First-principles data

WIr2Al [P4/mmm] by SCAN+rVV10 (remark: doubtful: it includes the strain energy of another functional's geometry) → formation energy -0.76 eV/atom
TaRh, film with its surfaces parallel to the (001) planes, thickness ≈ 11 Å, indexed as {0001} in the underlying hexagonal cell by DFT-PBEsol → density of states within about 0.2 eV of the Fermi level 0.864 states/eV per atom
Co<sub>2</sub>PtAl<sub>3</sub>, film with its surfaces parallel to the (110) planes, approximately 8 Å thick, indexed in the unit cell of the ordered structure by DFT-r2SCAN (remark: doubtful) → work function 5.02 eV
Na<sub>4</sub>Al<sub>2</sub>Sc<sub>2</sub>Te<sub>5</sub>Se<sub>3</sub> [Cm] by PET-OMat-S (machine-learned potential) → volume 26.6 Å³/atom
(100) IrCo<sub>5</sub>Ni surface [I4mm], 3.8 Å thin film by DFT-PBEsol → net magnetic moment 1.42 μB/atom
Ti<sub>5</sub>CuNi<sub>2</sub> [I4/mmm] by mBEEF (remark: doubtful: the cell and its end members may not have kept one structure) → energy of mixing from Ti5Ni3 and Ti5Cu3 in the Im-3m structure 4.877 meV/atom
(010) Mo<sub>3</sub>CoNi<sub>2</sub>Si<sub>3</sub> surface [Imm2], 8.1 Å thin film by MS-B86bl → work function 4.49 eV
LaZn<sub>4</sub> [Cmcm], neutral V<sub>La</sub>, 30 atoms/cell by DFT-HSE06 → density of states within about 0.4 eV of the Fermi level 0.494 states/eV per atom
Sc<sub>2</sub>VAsO<sub>8</sub> [I-4m2] by DFT-r2SCAN (remark: doubtful: two programs disagree under PBEsol) → extinction coefficient at 193 nm 1.154
(100) Be<sub>2</sub>Zn<sub>3</sub>SSe<sub>4</sub> surface [I-4m2], 5.7 Å thin film by r2SCAN+rVV10 → electron affinity 3.82 eV
(001) V<sub>4</sub>Rh<sub>4</sub>Co surface [I4/mmm], 5.5 Å thin film by DFT-r2SCAN (remark: doubtful) → mean distance to the nearest neighbour 2.545 Å, distance between the film's outermost nuclei 3.715 Å, shortest distance between two atoms 2.527 Å
SnTiHfS6 [P3m1], neutral vacancy on the S sublattice (V_S) (site 1 of 6), 36-atom supercell, elemental reference states by r2SCAN+D3(BJ)-ATM → formation energy 2.39 eV
(111) La<sub>6</sub>In<sub>2</sub>N surface [Fm-3m], 5.8 Å thin film by DFT-HSE06 → work function 2.94 eV
ZrTi2Mn [P4/mmm], (110) surface, 8.5 Å film by DFT-r2SCAN → mean distance to the nearest neighbour 2.552 Å, distance between the film's outermost nuclei 6.494 Å, shortest distance between two atoms 2.372 Å
ScHfCu, film with its surfaces parallel to the (100) planes, ~8 Å thick, outermost Cu replaced by Ni by MGGAC → net magnetic moment 0.10 μB/atom
Ga<sub>3</sub>Bi [P4mm] by mBEEF → density of states within about 0.4 eV of the Fermi level 0.433 states/eV per atom
AuCu<sub>6</sub>Sn<sub>5</sub> [P-6m2], neutral V<sub>Cu</sub> (site 3 of 3), 36 atoms/cell by DFT-HSE06 → density of states within about 0.4 eV of the Fermi level 0.298 states/eV per atom
ZnSiO3 [Pnc2], (010) surface, 14.4 Å film by optB88-vdW (remark: doubtful: it includes the strain energy of another functional's geometry) → surface energy 1.38 J/m2
TiVWSi<sub>6</sub> [P2], neutral v<sub>Ti</sub>, 36-atom simulation cell, with respect to the elemental phases by PET-OMAD-S (machine-learned potential) → formation energy 3.44 eV
MgBeZnTe<sub>3</sub> [P3m1], neutral V<sub>Te</sub> (next to 3 Be and 1 Zn), 24-atom simulation cell, with respect to the elemental phases by rSCAN (remark: doubtful: it includes the strain energy of another functional's geometry) → formation energy 3.56 eV
Ta<sub>5</sub>W<sub>4</sub>Zn, film with its surfaces parallel to the (101) planes, ~13 Å slab cut parallel to the {510} planes of the cubic parent structure by DFT-HSE06 → work function 3.93 eV
RuNi<sub>4</sub> [Immm] by BEEF-vdW (remark: doubtful: it includes the strain energy of another functional's geometry) → formation energy 0.11 eV/atom
Hf<sub>2</sub>CSn [R-3m], neutral V<sub>C</sub>, 28 atoms/cell by DFT-r2SCAN (remark: doubtful: the average over energy may be far from the value at the Fermi level itself, and can even change the other way) → density of states within about 0.4 eV of the Fermi level 0.421 states/eV per atom
AgInSe<sub>2</sub>O<sub>8</sub> [C2/m], neutral V<sub>O</sub> (site 1 of 3), 36-atom simulation cell, with respect to the elemental phases by SevenNet-l3i5 (machine-learned potential) → formation energy 0.66 eV